Task: estimate the r2SCAN result for FNbO (space group R-3, rhombohedral).
Answer: D<sub>calc</sub> 5.48 g/cm³, energy above the lowest-energy combination of other phases 75 meV/atom, energy of cohesion 6.16 eV atom⁻¹ and density of states at the Fermi energy 0.14 per eV per atom